Calculated properties

We ran HSE on HgInAsS (R3m) and found that its cell volume per atom is 27 A^3/atom. When C16H11BrO (P1) is calculated with rVV10, the cell volume per atom is 10 A^3/atom.